Calculated properties

amorphous InGaZnO4 quenched at 3 K/ps, O atom (neighbours Ga at 1.82 Å (which has 4 O), In at 2.02 Å (4 O), Zn at 2.02 Å (5 O); 2.89 Å from the defect) at interstitial H (charge -1; as H on metal; nearest metals Zn at 1.6 Å, In at 1.8 Å, In at 3.4 Å, In at 3.4 Å and Zn at 3.4 Å)
functional: r2SCAN ΔSCF
remark: not checked against measurements; a learned potential made the glass; usually not the lowest form at this charge; includes a lasting rearrangement of the glass; without the cell's charged background, about 0.2 eV higher per unit of positive charge
O 1s XPS binding energy shift vs. the mean over O atoms in the defect-free film: -0.59 eV